BeKN [Cmce] by DD-RSH-CAM -> calculated band-gap energy 3.41 eV
AcHgIO₆ [P312], +3% biaxial (101̄0) strain at constant perpendicular cell length by DD-RSH-CAM -> calculated band-gap energy 4.42 eV